formula, system, theory, electron work function [eV]
CoSe, "atomically thin sheet, parallel bilayer, Se-on-Se stacking", LDA, 4.4